Computed values

compound, symmetry, system, method, remark, result
As4Ga3In2P, "R3m, no. 160", -, r2SCAN, -, a 4.104 angstrom; unit cell dimension c 50.38 angstrom; ρ 5.216 g/cm³; ⟨dNN⟩ 2.462 angstrom
FeCoPtNi, Pmm2, -1.6% uniaxial strain along [010], PBEsol, -, a 2.625 angstrom; b 3.450 angstrom; unit cell dimension c 5.257 angstrom; ρ 12.85 g/cm³; ⟨dNN⟩ 2.496 angstrom; shortest Fe–neighbor distance in the first coordination shell 2.486 angstrom
ordered Nb0.5Ta0.5C, "P4/mmm, no. 123", -, PBE, -, a 3.170 angstrom; unit cell dimension c 4.476 angstrom; ρ 11.00 g/cm³; ⟨dNN⟩ 2.238 angstrom
SrTiO2Se, Pmm2, at 7.5 GPa, LDA, -, a 3.820 angstrom; b 4.717 angstrom; unit cell dimension c 4.210 angstrom; ρ 5.395 g/cm³; ⟨dNN⟩ 2.129 angstrom; shortest O–neighbor distance in the first coordination shell 1.739 angstrom
Cu12Eu2P7, "P-3, no. 147", -, PBE+U, -, a 9.524 angstrom; unit cell dimension c 3.919 angstrom
FeMn, "P4/mmm, no. 123", -, PBEsol, doubtful, a 2.433 angstrom; unit cell dimension c 3.444 angstrom; ρ 9.023 g/cm³; ⟨dNN⟩ 2.433 angstrom
Cl6GeK2Sn, "P4/mmm, no. 123", under 4 GPa pressure, PBEsol, -, a 5.133 angstrom; unit cell dimension c 10.25 angstrom; ρ 2.965 g/cm³; ⟨dNN⟩ 2.730 angstrom; shortest Cl–neighbor distance in the first coordination shell 2.477 angstrom; distance from Cl to its farthest first-shell neighbor 2.648 angstrom
MnNa3O3, "P21/c, no. 14", -, PBE+U, -, a 6.072 angstrom; b 10.95 angstrom; unit cell dimension c 6.020 angstrom; angle β between the conventional lattice vectors a and c 92.60 deg